With PET-OMat-S (machine-learned potential), we obtain for WSeO$_{6}$ (No. 191) a volume per atom of 14.3 Å^3/atom.

With rev-vdW-DF2, we obtain for HfZrCN (No. 10) (-1.5% [001] uniaxial strain, lateral dimensions fixed) an electronic density of states near the Fermi level (within about 0.2 eV) of 0.248 states/eV per atom, an energy relative to the unstrained structure of 4.460 meV per atom and a longitudinal stress in uniaxial tension (+) or compression (−) of -7.688 GPa.

Calculations on rutile-type manganese(II) fluoride with PBE yield a cell length a of 4.948 Å, a lattice parameter c of 3.334 Å, a ρ of 3.781 g/cm^3 and an average nearest-neighbor distance of 2.125 Å. Measurements on MnF2 (P42/mnm) find a = 4.873, c = 3.31 Å (rutile) and a density of 3980 kg/m³ (tetragonal, 298 K).

Calculations on TiWO4 (Cmmm) with PBE yield a lowest zone-center optical phonon frequency (negative if imaginary) of 148.8 cm-1.

Calculations on BaPbZr$_{2}$O$_{6}$ (No. 107) with revTPSS (remark: doubtful) yield a CBM effective mass of 0.43 m0.

With PBE, we obtain for TaNbN$_{2}$ (No. 187) (biaxial ε$_{∥}$ = -2%, (0001) plane) an ε$_{zz}$ (z normal to the (0001) plane) of 1.048 %.

With PBEsol, we obtain for SnSi$_{2}$O$_{6}$ (No. 5) (lattice parameters set to GeSi$_{2}$O$_{6}$ values) an average nearest-neighbor distance of 1.655 Å and a mean bond length between the Sn site and its 4 nearest neighbours of 1.935 Å.

Calculations on Bi2Se2ICl (Pmn21) with PBE+D3(BJ) yield a calculated band-gap energy of 1.41 eV.

Calculations on SnGe$_{2}$N$_{4}$ (No. 11) (biaxial ε$_{∥}$ = -1%, (100) plane) with PBEsol yield a volume per atom of 13.6 Å^3/atom.

Calculations on AgAl (No. 59) (+2.4% (010) biaxial strain, out-of-plane dimension fixed) with RPBE yield a calculated band-gap energy of 0.00 eV.

With r2SCAN, we obtain for Mg$_{3}$Al$_{2}$O$_{6}$ (No. 160) a CBM effective mass of 0.37 m0.

Calculations on InAl3O6 (Cm) with SevenNet-l3i5 (machine-learned potential) yield a lowest zone-center optical phonon frequency (negative if imaginary) of 84.80 cm-1.